Computed values

| Crystal | System | Functional | Remark | Result |
|---|---|---|---|---|
| bare Pt(111) surface | Cl atom (in Cl3MoO; bonded to Mo, and to Pt of the surface; one of 2 alike) of the adsorbed product of the step MoOCl4 → MoOCl3* + Cl*, 0.94 nm⁻² coverage | r²SCAN ΔSCF on r²SCAN+rVV10 geometries | its lab check passed, but had no case like this; the program warned about the relaxation's electronic state; the product may have lower forms | BE(Cl 2p3/2) relative to the Fermi edge with single-line experimental calibration 198.06 eV |
| clean (001)-oriented monoclinic HfO2 surface | Cl atom (bonded to B, and to 2 Hf of the surface; one of 2 alike) of intact adsorbed BCl3, 0.95 nm⁻² coverage | PBEsol ΔSCF on r²SCAN+rVV10 geometries | its lab check passed, but had no case like this; the surface is metastable, as it has a lower form; at best metastable, as a reacted form is lower; a bond of the surface opens | binding energy Eb of the chlorine 2p3/2 level with respect to the vacuum level of the surface without adsorbates (calibrated to one measured line) 205.21 eV |
| In2O3(111) (bixbyite, clean surface) | Cl atom (in Cl3Hf; bonded to Hf, and to In of the surface; one of 2 alike) of reacted HfCl4 (split into Cl3Hf (on In and O) and Cl (on In)), 0.56 nm⁻² coverage | r²SCAN ΔSCF on r²SCAN+rVV10 geometries | its lab check passed, but had no case like this; other products may be lower | binding energy Eb of the chlorine 2p3/2 level with respect to the vacuum level of the surface without adsorbates (calibrated to one measured line) 203.81 eV |
| clean α-Al2O3(0001) surface | Cl atom (bonded to Al, and to Al of the surface; one of 2 alike) of intact adsorbed AlMeCl2, 0.73 nm⁻² coverage | r²SCAN ΔSCF on r²SCAN+rVV10 geometries | its lab check passed, but had no case like this | binding energy Eb of the chlorine 2p3/2 level with respect to the vacuum level of the surface without adsorbates (calibrated to one measured line) 204.93 eV |
| surface-hydroxylated m-ZrO2(-111) (4.5 OH_br/nm²) | Cl atom (bonded to 2 F, and to O of the surface) of intact adsorbed ClF3, 0.75 nm⁻² coverage | PBEsol ΔSCF on r²SCAN+rVV10 geometries | its lab check passed, but had no case like this; at best metastable, as a reacted form is lower; less sure, as electrons probably drifted into a level that the hole pulls down | binding energy Eb of the chlorine 2p3/2 level with respect to the vacuum level of the surface without adsorbates (calibrated to one measured line) 207.97 eV |
| Si(111):Cl with a single Cl on every topmost Si atom | surface Cl atom (bonded to Ru of the adsorbate; 2.3 Å above the adsorbate-free surface's top heavy atom) beside reacted RuO4 (split into ClO2Ru (with Cl from the slab, on Si) and 2 × O (on Si)), 0.87 nm⁻² coverage | PBEsol ΔSCF on r²SCAN+rVV10 geometries | its lab check passed, but had no case like this; other products may be lower; less sure, as electrons probably drifted into a level that the hole pulls down | binding energy Eb of the chlorine 2p3/2 level with respect to the vacuum level of the surface without adsorbates (calibrated to one measured line) 203.89 eV |
| fluorinated ZnO(10-10) surface of wurtzite, 11.9 F per nm² | Cl atom (bonded to 2 Zn of the surface) of reacted HCl (split into Cl (on Zn) and H (on O)), 0.75 nm⁻² coverage | PBEsol ΔSCF on r²SCAN+rVV10 geometries | its lab check passed, but had no case like this; the surface is metastable, as it has a lower form; other products may be lower | binding energy Eb of the chlorine 2p3/2 level with respect to the vacuum level of the surface without adsorbates (calibrated to one measured line) 205.64 eV |
| α-cristobalite SiO2(101) with 4.9 single silanols per nm² | Cl atom (in Cl2HOV; bonded to V; one of 2 alike) of the adsorbed product of the step O-VCl3* + H2O → O-VCl2(OH)* + HCl (earlier: VCl4 binds at O-H and loses Cl as HCl), coverage 0.61 per nm² | r²SCAN ΔSCF on r²SCAN+rVV10 geometries | its lab check passed, but had no case like this; the product may have lower forms | binding energy Eb of the chlorine 2p3/2 level with respect to the vacuum level of the surface without adsorbates (calibrated to one measured line) 204.62 eV |
| (3OH + H2O)/AlN(0001) with one adsorbate on each top-layer Al | Cl atom (bonded to Si; accepting 2 H bonds from O; one of 2 alike) of intact adsorbed SiCl4, 1.00 nm⁻² coverage | HSE06 ΔSCF on r²SCAN+rVV10 geometries | its lab check passed, but had no case like this; the slab has an unscreened polarization field; the surface is metastable, as it has a lower form; partly dissociated, with a bond stretched by over 18%; the slab's own field lowers the top's lines by roughly 0.55 eV against the substrate's; a bond of the surface opens | binding energy Eb of the chlorine 2p3/2 level with respect to the vacuum level of the surface without adsorbates (calibrated to one measured line) 203.28 eV |
| (100)-oriented Si0.5Ge0.5 with a bare surface (tilted dimers, p(2×2) superstructure) | Cl atom (bonded to Al; one of 2 alike) of intact adsorbed AlCl3, 0.82 nm⁻² coverage | r²SCAN ΔSCF on r²SCAN+rVV10 geometries | its lab check passed, but had no case like this; one random arrangement of the alloy | binding energy Eb of the chlorine 2p3/2 level with respect to the vacuum level of the surface without adsorbates (calibrated to one measured line) 203.91 eV |
| bare Ir(111) surface | Cl atom (bonded to 2 Ir of the surface) of the adsorbed product of the step MoCl4* → MoCl3* + Cl* (earlier: MoCl5 dissociates at its bond to Cl), 0.98 nm⁻² coverage | PBEsol ΔSCF on r²SCAN+rVV10 geometries | its lab check passed, but had no case like this; the product may have lower forms | BE(Cl 2p3/2) relative to the Fermi edge with single-line experimental calibration 198.24 eV |
| hydroxylated β-Ga2O3(010), with 5.8 terminal OH and 5.8 bridging OH per nm² | Cl atom (in AlCl2; bonded to Al) of the adsorbed product of the step O-H* + AlCl3 → O-AlCl2* + HCl, coverage 0.73 per nm² | r²SCAN ΔSCF on r²SCAN+rVV10 geometries | its lab check passed, but had no case like this; the product may have lower forms | binding energy Eb of the chlorine 2p3/2 level with respect to the vacuum level of the surface without adsorbates (calibrated to one measured line) 203.34 eV |
| clean In0.5Ga0.5As(110) | Cl atom (bonded to In of the surface) of reacted Cl2 (split into Cl (on In) and Cl (on As)), 0.69 nm⁻² coverage | r²SCAN ΔSCF on r²SCAN+rVV10 geometries | its lab check passed, but had no case like this; the alloy is an ordered stand-in; other products may be lower | binding energy Eb of the chlorine 2p3/2 level with respect to the vacuum level of the surface without adsorbates (calibrated to one measured line) 202.48 eV |
| clean β-Si3N4(0001) surface | Cl atom (bonded to Si, and to Si of the surface; Cl-Si 2.22 Å, Cl-surface Si 2.25 Å; one of 2 alike) of intact adsorbed SiHCl3, 0.67 nm⁻² coverage | r²SCAN ΔSCF on r²SCAN+rVV10 geometries | its lab check passed, but had no case like this; the surface is metastable, as it has a lower form; at best metastable, as a reacted form is lower | binding energy Eb of the chlorine 2p3/2 level with respect to the vacuum level of the surface without adsorbates (calibrated to one measured line) 206.61 eV |
| bare W(110) surface | Cl atom (bonded to 3 W of the surface; one of 2 alike) of the adsorbed product of the step TiCl3* → TiCl2* + Cl* (earlier: TiCl4 dissociates at its bond to Cl), 0.88 nm⁻² coverage | r²SCAN ΔSCF on r²SCAN+rVV10 geometries | its lab check passed, but had no case like this; the product may have lower forms | BE(Cl 2p3/2) relative to the Fermi edge with single-line experimental calibration 199.50 eV |
| bare Mo(110) | Cl atom (bonded to 3 Mo of the surface; one of 4 alike) of reacted GeCl4 (split into Ge (on Mo) and 4 × Cl (on Mo)), coverage 0.89 per nm² | r²SCAN ΔSCF on r²SCAN+rVV10 geometries | its lab check passed, but had no case like this; other products may be lower | BE(Cl 2p3/2) relative to the Fermi edge with single-line experimental calibration 199.29 eV |